Simulation summary

At the PBE level, a 2D sheet of Bi$_{3}$SbS$_{6}$ shows an E$_{f}$ of -0.31 eV per atom.